Computed values

Formula  Symmetry  Functional  Maximum phonon wavenumber [cm⁻¹]  Average phonon frequency ⟨ω⟩ [cm⁻¹]  Debye temp. (from avg. phonon frequency) [K]  Maximum phonon gap [cm⁻¹]  Vibrational zero-point energy [meV atom⁻¹]  Constant-volume specific heat capacity at 298 K [J g⁻¹ K⁻¹]
Ca2GaRuO6  P21/c  r2SCAN  761  345  662  72  64.2  0.562